Simulation summary

DFT (r2SCAN) run on Ba2MgAu (P4/mmm), (110) surface, 11.4 Å film finished: workfunction = 2.38 eV
DFT (r2SCAN) run on hcp silver (P6_3/mmc, #194), substitutional Nb impurity (Nb_Ag), doped with 2.78% niobium finished: a = 2.905 Å, c = 4.752 Å, doped-site bond distance d_avg, averaged over the 12 nearest neighbours = 2.899 Å
SevenNet-l3i5 (machine-learned potential) run on strontium nitride fluoride (Sr2NF) (Fd-3m, #227) finished: lowest Γ-point phonon frequency excluding acoustic modes (imaginary reported as negative) = 84.72 cm⁻¹
HSEsol run on B4PAs2Sb (Pmm2) finished: computed maximum gap around the Fermi energy = 1.172 eV, computed occupied-unoccupied gap = 1.172 eV
DFT-PBEsol run on AuCo4Sc (F-43m, #216), Ga incorporated on the Au sublattice (Ga_Au), substituted fraction x = 1/4 finished: electronic DOS in a window of about ±0.4 eV centered on the Fermi energy = 1.239 states/eV per atom, spin polarization around the Fermi energy = -65.27 %, maximum local spin moment = 1.388 Bohr magnetons
r²SCAN+rVV10 run on Y3CoAl3Sn2 (P-62m) finished: computed E_gap = 0.00 eV
N12 run on ZnPt2Si2 (C2/m, #12), (110) face, d_slab = 16.5 Å finished: workfunction = 4.61 eV
DFT (r2SCAN) run on Ga4Zn3Ca2Si (C222, #21), Sn incorporated on the Ga sublattice (Sn_Ga) (site 3 of 3), substituted fraction x = 1/12 finished: a = 5.902 Å, unit-cell parameter b = 5.894 Å, c = 10.98 Å, doped-site bond distance d_avg, averaged over the 5 nearest neighbours = 2.707 Å, relative change in volume per atom = 2.578 %